{"compound": "WOF4 + Si2H6 → W(SiH3O)(SiH3)F4 (addition, gas phase)", "method": "transition-state theory with Eckart tunneling on PBE0-D3(BJ)//ωB97X-D3(BJ) (ωB97X-V for some structures)", "remark": "not checked against measurements; may be far slower at low pressure", "log10 k_HPL at 100 °C (k in cm³/molecule/s)": -36.4, "log10 k_HPL at 200 °C (k in cm³/molecule/s)": -31.7, "log10 k_HPL at 300 °C (k in cm³/molecule/s)": -28.6, "log10 k_HPL at 400 °C (k in cm³/molecule/s)": -26.4}
{"compound": "F/CoAl(110) with Al/Co termination, F present as an atomic layer", "system": "10.3 fluorine atoms per square nanometer", "method": "BEEF-vdW on rescaled rev-vdW-DF2 geometries", "remark": "the same calculation in rev-vdW-DF2 missed its lab check on pure metals; magnetic, but relaxed without spin; metastable, as a structure with another adatom moved lies lower", "reaction energy per F atom for HF(g) → F* + ½ H2(g), negative if exothermic [eV]": -0.98}
{"compound": "the gas-phase protolysis BCl2I + HI → BClI2 + HCl", "method": "ωB97X-D3(BJ)", "reaction entropy change ΔS at 298 K and a pressure of 1 bar [J/(mol K)]": -0.5, "vibrational zero-point term in ΔrH [kJ mol⁻¹]": 1.3}
{"compound": "bare Rh(111)", "system": "surface Rh atom (bonded to 9 Rh, and to In of the adsorbate; 0.1 Å below the adsorbate-free surface's top heavy atom; one of 3 alike) beside intact adsorbed InCl3, coverage 1.01 per nm²", "method": "RPBE ΔSCF on r²SCAN+rVV10 geometries", "remark": "its lab check passed, but had no case like this; at best metastable, as a reacted form is lower", "EB(Rh 3d5/2) (EF = 0, calibrated to one experimental line) [eV]": 306.73, "Rh 3d5/2 CLS relative to the substrate component [eV]": -0.49}
{"compound": "Al2O3-covered Al0.25Ga0.75N(0001)", "system": "Al atom (bonded to 3 N at 1.87 to 1.88 Å and 1 S at 2.25 Å; bonded to the added S; 1.7 Å into the Al0.25Ga0.75N from the interface at the N face (000-1) of Al0.25Ga0.75N) at an N dangling bond (backed by three Al) with S in place of the N (charge 0; 0.7 Å into the Al0.25Ga0.75N from the interface at the N face (000-1) of Al0.25Ga0.75N) in a stack", "method": "PBEsol ΔSCF on HSE06 geometries", "remark": "atoms' shifts narrowly missed their lab check; one small model of the interface; the glass has partly ordered; the frozen core made Al's shifts 12% off in test molecules", "EB(Al 2p) − ⟨EB⟩(Al 2p inside defect-free Al0.25Ga0.75N) [eV]": 0.09, "initial-state term of the Al 2p XPS chemical shift, measured from the mean peak position within the Al0.25Ga0.75N layer of the defect-free model [eV]": 0.10, "screening part of ΔBE(Al 2p) vs. avg. BE inside defect-free Al0.25Ga0.75N [eV]": -0.01}
{"compound": "slab of Si0.5Ge0.5(100) with OH and H bonded to the Si and Ge atoms of each dimer, respectively, on alternating sides of the row", "system": "etch step (*GeH)(*Si)2Si(OH) + HF(g) + HF(g) → (*GeH)(*Si)SiF(OH) + *SiH + HF(g) (HF breaking the Si-Si back bond, with a second HF as the proton's relay), initial d(Si–O) = 1.66 Å, d(Si–Si) = 2.35 and 2.36 Å, d(Si–Ge) = 2.47 Å at the reacting Si, 2.35 Å bond cleaved, 1.22 nm² supercell", "method": "rev-vdW-DF2//r²SCAN+rVV10", "remark": "r2SCAN+rVV10 missed its lab check on barriers; one random arrangement of the alloy", "Ea (from the adsorbed state) [eV]": 1.38, "ETS (relative to separated reactants) [eV]": 0.01, "reverse barrier from the adsorbed products [eV]": 1.01}
{"compound": "amorphous SiO2 with 1.4 free OH per nm²", "system": "reaction Si(OCH3)2* + CH3OH(g) → Si(OCH3)3* + H* (on O) at a top Si atom (originally bonded to 4 O), 1.45 nm² cell", "method": "ωB97M-V//r²SCAN+rVV10", "remark": "not checked against measurements; a state may be metastable; another Si also takes a fifth neighbour, which the equation doesn't show; one patch of a glass that a learned potential made; the site is in a strained three-membered ring; the surface is metastable, as it has a lower form", "energy of reaction for ligand uptake [eV]": -0.93}
{"compound": "bare GaN(10-10)", "system": "ordered monolayer of the amine C12H27N (R-NH2 → RNH2*, R = dodecyl), 2.43 molecules per nm², 2 per cell", "method": "BEEF-vdW on rev-vdW-DF2 geometries", "remark": "not checked against measurements; protons moved, so the layer isn't quite the equation's product", "reaction energy per molecule relative to the uncoated surface and gas-phase molecules (negative = favorable) [eV]": -2.28}
{"compound": "hydroxylated (111) surface of MgO bearing 13.1 bridging OH groups per nm², following replacement of 6.6 of these groups per nm² with bromine", "system": "reaction OH(surface) + HBr(g) → Br(surface) + H2O(g), surface area of 0.92 nm² per cell", "method": "RPBE//r²SCAN+rVV10", "remark": "not checked against measurements; a rebuilt layer, which a real surface needn't reach", "mean ΔE_rxn from zero up to this coverage [eV]": 0.20, "avg. reaction energy, initial coverage 3.3 nm⁻², final coverage as stated [eV]": 0.35}
{"compound": "monoclinic HfO2", "space_group": "P21/c", "system": "F on O's site next to Ti on Hf's site, charge 0, spin 1/2, on the O site with 3 Hf at a mean 2.08 Å, about C1 symmetry, nucleus: Ti with 6 O at 2.00 to 2.32 Å and 1 F at 2.21 Å, part of the defect and with the most spin", "method": "r²SCAN on HSE06 geometries", "net spin within the atom's Voronoi cell [electrons]": 0.898}
{"compound": "a shorted capacitor of wurtzite Al0.67Sc0.33N (0001) on Mo(110) and under W(110)", "system": "8 cation planes thick, ordered alloy with zigzag chains of the rarer cation, bcc Mo and bcc W strained to fit the film, abrupt single-domain model, polarized away from the top interface", "method": "RPBE on r²SCAN+rVV10 geometries", "remark": "the same calculation in HSE06 missed its lab check", "n-type Schottky barrier with polarisation pointing away from the interface [eV]": 0.83, "electron injection barrier at the electrode to which the polarization points [eV]": 1.26, "hole injection barrier at the electrode from which the polarization points away [eV]": 2.17, "Schottky barrier for holes ΦBp (P toward the contact) [eV]": 1.73}
{"compound": "zinc-blende gallium phosphide", "space_group": "F-43m, No. 216", "system": "Ru replacing Ga, charge -1, spin 1, about C3v symmetry, nucleus: P with 4 Ga at 2.36 to 2.38 Å, 5.98 Å from the atom with the most spin, mean of 3 alike", "method": "r²SCAN on HSE06 geometries", "remark": "the ground state is unsure", "net spin within the atom's Voronoi cell [electrons]": 0.008}
{"compound": "CdTe (F-43m) with Al on 1.56% of the Cd sites (2.3×10²⁰ cm⁻³)", "system": "periodic array of neutral dopants, at the undoped r2SCAN+rVV10 lattice, no spin-orbit coupling", "method": "r2SCAN", "remark": "not checked against measurements", "EF − EC (undoped host with the same number of electrons in jellium) [eV]": 0.779}
{"compound": "amorphous In-Ga-Zn oxide (In:Ga:Zn = 2:3:1)", "system": "O atom (bonded to 1 In and 2 Ga; 3.63 Å from the defect) at interstitial H (charge -1; as a hydroxyl; nearest metals Zn at 2.2 Å, In at 2.4 Å, In at 2.6 Å, In at 2.8 Å and Ga at 3.3 Å)", "method": "r2SCAN", "remark": "not checked against measurements; a learned potential made the glass; metals trap two of the electrons, and in HSE06 such forms are almost never as stable as charge +1; without the cell's charged background, about 0.2 eV higher per unit of positive charge; with the core hole its sign may differ", "initial-state ΔBE(O 1s) vs. the O mean in the defect-free film [eV]": 0.28, "initial-state O 1s core-level binding energy shift relative to the same atom in the defect-free structure [eV]": 0.26}
{"compound": "Si-H bond scission in Si(SiH3)2(OH)-H by F⁻ and NH4⁺ in aqueous solution (model of silicon)", "system": "1 M pre-complexed etchant, +3 explicit H2O, associative route", "method": "ωB97M-V/C-PCM//B3LYP-D4", "remark": "this method missed its lab check", "Gibbs energy change ΔG for forming the prereaction complex from the separated reactants at 25 °C [kJ mol⁻¹]": 18.0, "free energy of the Si–F bond-forming transition state TS1 relative to the isolated reactants at 25 °C [kJ mol⁻¹]": 35.8, "ΔGIM relative to the sum of the isolated reactants (adduct intermediate, T = 25 °C) [kJ mol⁻¹]": 33.6, "free energy of the Si–H cleavage/H-transfer transition state TS2 at 25 °C relative to the reactants at infinite separation [kJ mol⁻¹]": 66.6, "free energy of the product complex with respect to the isolated reactants at 25 °C [kJ mol⁻¹]": -52.0}
{"compound": "thermal ALD of NiAl on Al-terminated NiAl(100) from NiCp(NO), then Al(CH3)3", "system": "doses: 10 Pa for 2 s then 100 Pa for 10 s, with 5 s purges", "method": "a mean-field microkinetic model on RPBE//rev-vdW-DF2 (worse than guessing on published processes)", "remark": "this model missed its lab check; growth from the precursor alone may be false; the precursor already loosens a ligand as it lands; the model has no sink for the precursor's carbon, so any that stays limits growth; saturation is unsure, as dense layers rebuild the surface; no growth of NiAl, with solid AlN favoured; that may be false, as this functional puts deposition too far uphill", "net Al atom uptake per ALD cycle at 100 °C [atoms/nm²]": 0.00, "net Ni atom uptake per ALD cycle at 100 °C [atoms/nm²]": 0.00}
{"compound": "P solute atom in the [001]-tilt Σ5 (210) symmetric grain boundary of bcc W", "system": "area per solute atom of 0.90 nm²", "method": "RPBE", "remark": "only its sign in r2SCAN was checked against measurements; may depend strongly on the coverage", "free-surface minus interface segregation energy per solute atom (Rice-Wang, negative = embrittling), with the most stable site on either fracture surface [eV]": -1.52}
{"compound": "amorphous indium-gallium oxide (3:1 In:Ga)", "system": "In atom (bonded to 6 O at 2.09 to 2.25 Å) (the lower in coupling of 2 such), no defects, quench #6", "method": "HSE06 on r²SCAN geometries", "remark": "such values missed their lab check, which had only other elements; a learned potential made the glass", "QCC C_Q for In-115 [MHz]": -117}
{"compound": "breaking of the Ge-O bond in a cluster model of SiGe oxide, Ge(OH)F2-OSiH3, on reaction with HF in the aqueous phase", "system": "plus 3 explicit H2O, etchant conc. 1 M, proceeding associatively", "method": "ωB97M-V/C-PCM//B3LYP-D4", "remark": "this method missed its lab check; the change with temperature is unreliable; another path, with a much lower barrier, may be taken instead", "log10 of the Eyring rate constant per bond (s⁻¹) at 80 °C and 1 M etchant": 7.2}
{"compound": "reaction Hf(N(CH3)2)Cp(NH)* → HfCp(NH)* + N(CH3)2* on Hf/N-terminated HfN(100)", "method": "RPBE//rev-vdW-DF2", "remark": "this method puts whole depositions too far uphill", "ΔE of reaction with adsorbates at infinite separation [eV]": 0.44}
{"compound": "gaseous SeH(NH2)", "system": "name: amidohydridoselenium", "method": "G0W0@ωB97X-D3(BJ)//ωB97X-D3(BJ)", "remark": "not checked against measurements", "binding energy of occupied level 6 counted down from the HOMO, degenerate levels counted once [eV]": 22.0, "binding energy of occupied level 7 counted down from the HOMO, degenerate levels counted once [eV]": 27.7}
{"compound": "Mo (molybdenum)", "space_group": "Im-3m, No. 229", "system": "ordered alloy with S substituting for 1 of 16 Mo atoms, P4mm Mo15S cell, zero net charge, [100] tensile loading, transverse and shear stresses relaxed", "method": "r2SCAN", "remark": "not checked against measurements; the cell distorts with no load, and only one orientation of that was followed; earlier instabilities weren't tested", "theoretical tensile strength, taken at the first true-stress peak [GPa]": 21.1, "engineering tensile strain at peak stress [%]": 15, "change in ideal tensile strength relative to the pure host [%]": -33.3}
{"compound": "reaction CHCHCCHCH* + O* → CHCHCCHC* + OH* on the Ir(100) surface", "method": "harmonic transition-state theory on r²SCAN+rVV10//rev-vdW-DF2", "remark": "the same calculation in rev-vdW-DF2 missed its lab check on barriers; a lower minimum lies just before the saddle", "lg(kf/s⁻¹) at 200 °C, site-normalised, unit coverages": 6.9, "lg(kf/s⁻¹) at 300 °C, site-normalised, unit coverages": 7.9, "lg(kf/s⁻¹) at 400 °C, site-normalised, unit coverages": 8.6}
{"compound": "transition state for anionic OH⁻ cleavage of the Mo-O bond in the MoO3 model cluster MoO2(OH)-OMoO2OH, in aqueous solution", "system": "6 further explicit waters, etchant at 1 mol/L, hydrolysis; at this point: Mo-O breaks", "method": "B3LYP-D4/C-PCM", "internuclear distance of the scissile Mo–O bond to the leaving group [angstrom]": 2.834, "imaginary frequency magnitude [cm⁻¹]": 43}
{"compound": "amorphous In-Ga-Zn-O (In:Ga:Zn = 4:2:3)", "system": "In atom (bonded to 5 O; 3.05 Å from the defect) at an O vacancy with one H 2.2 Å away (charge -1; as H on metal; the missing O was bonded to 1 In, 1 Ga and 2 Zn; the metals nearest to the vacant site are Zn at 1.4 Å, Ga at 1.5 Å, Zn at 2.0 Å, In at 2.4 Å and Zn at 3.4 Å)", "method": "LAK on r²SCAN geometries", "remark": "such values missed their lab check, which had only other elements; a learned potential made the glass; it may ionize in a larger cell; metals trap two of the electrons, and in HSE06 such forms are almost never as stable as charge +1", "QCC C_Q for In-115 [MHz]": -190}
{"compound": "3C-SiC", "space_group": "F-43m", "system": "Be on Si's site, 3C polytype, charge 0, spin 1, about C2v symmetry, nucleus: C with 3 Si at 1.87 Å and 1 Be at 2.11 Å, with the most spin, mean of 2 alike", "method": "r²SCAN on HSE06 geometries", "remark": "in a test radical the isotropic part was over 25% off the all-electron value", "carbon-13 contact hyperfine coupling [MHz]": 41.7, "axial component b of the carbon-13 hyperfine tensor (A∥ = a + 2b) [MHz]": 20.2}
{"compound": "an O vacancy in amorphous In-Ga-Zn oxide (In:Ga:Zn = 1:4:1)", "system": "mean over sites", "method": "HSE06 (relaxed in HSE06)", "remark": "a learned potential made the glass; not checked against measurements; the RPA puts such levels lower in energy; some of its traps are shallow in r2SCAN, and may ionise in a larger cell", "(+2/0) charge transition level below the conduction band minimum, after any downhill hop in each charge state [eV]": 0.15}
{"compound": "2H-MoTe2 (P63/mmc) with Se on 6.25% of the Te sites (1.6×10²¹ cm⁻³)", "system": "bulk layered crystal, periodic array of neutral dopants, at the undoped r2SCAN+rVV10 lattice, no spin-orbit coupling", "method": "TASK on r²SCAN+rVV10 geometries", "remark": "not checked against measurements", "calculated bandgap of the undoped material [eV]": 1.085, "calculated lowest unoccupied minus highest occupied band energy in the doped supercell over the k-point set [eV]": 0.970}
{"compound": "HfZrO4 (HZO)", "space_group": "Pc, No. 7", "system": "Sb replacing Hf, total spin moment of 1 μB in the -2 charge state and 0 μB in the -3 charge state, with a metastable structure in the -3 charge state", "method": "HSE06 + one-dimensional multiphonon theory", "remark": "one charge is never the lowest (negative U); the same atoms are lower as another defect; such values missed their lab check badly, and real capture can be far faster", "electron capture cross-section σn at 300 K via direct multiphonon emission, defect charge q = -2 before capture [cm²]": 3.7e-20, "electron capture cross-section σn at 150 K via direct multiphonon emission, defect charge q = -2 before capture [cm²]": 1.2e-22, "electron capture cross-section σn at 450 K via direct multiphonon emission, defect charge q = -2 before capture [cm²]": 4e-19, "Cn (300 K, direct multiphonon capture, defect charge q = -2 before capture) [cm³/s]": 3.2e-13, "Ea of the electron capture cross section around 300 K, defect initially in charge state -2 [eV]": 0.17}
{"compound": "α-Al2O3", "space_group": "R-3c", "system": "Ca on Al's site next to Zr on Al's site, in its lowest form at each charge", "method": "r2SCAN", "remark": "not checked against measurements", "Ω_rel for q = -1 with EF at the valence-band maximum [Å^3]": 25.2, "defect relaxation volume in charge state -1 at EF = E_CBM [Å^3]": 17.2}
{"compound": "the reaction TiCpCl3* → Ti(cyclo[CCHCHCHCH])Cl3* + H* on Si-terminated C54-TiSi2(111) precovered with 3.3 (Cp) per nm²", "system": "1.82 nm² cell", "method": "harmonic transition-state theory on rev-vdW-DF2", "remark": "this method missed its lab check on clean surfaces' barriers; a lower path may have been missed; may be too fast, as any rise to the separated fragments isn't counted", "log10(k1/s⁻¹), forward step, T = 200 °C": -5.0, "log10(k1/s⁻¹), forward step, T = 300 °C": -2.0, "log10(k1/s⁻¹), forward step, T = 400 °C": 0.0, "log10 γ (reaction probability per gas-phase collision with the surface, no blocking by the layer, 300 °C)": -14.0}
{"compound": "amorphous In-Ga-Zn-O (In:Ga:Zn = 3:2:1)", "system": "Ga atom (neighbours O at 1.82, 1.88 and 1.94 Å; H at 1.52 Å; nearest metal Zn at 2.77 Å; 1.52 Å from the defect) at an O vacancy holding one H (charge -1; as H on metal; the missing O was bonded to 1 In, 1 Ga and 1 Zn; nearest metals In at 1.7 Å, Ga at 1.8 Å, Ga at 2.7 Å, Ga at 3.1 Å and In at 3.7 Å)", "method": "r2SCAN", "remark": "such values missed their lab check; a learned potential made the glass; metals trap two of the electrons, and in HSE06 such forms are almost never as stable as charge +1; includes a lasting rearrangement of the glass", "⁷¹Ga NMR quadrupolar coupling parameter C_Q [MHz]": -37.8, "η (EFG)": 0.75}